formula & symmetry & functional & density of states within about 0.4 eV of the Fermi level [states/eV per atom] & energy of mixing from Ni2ZnSn4 and Ni2ZnPb4 in the R-3m structure [meV/atom] \\
\hline
monoclinic Ni2 Pb1 Sn3 Zn1 & Cm & r2SCAN+rVV10 & 0.373 & 11.14 \\